formula & system & functional & remark & no. of broken back bonds (whole cell) \\
\hline
rearranged configuration of clean monoclinic HfO2(001) after HBr adsorption at 8.5 molecules/nm² & 1.05 nm^2 surface supercell & r2SCAN+rVV10 & a rebuilt layer, which a real surface needn't reach & 4 \\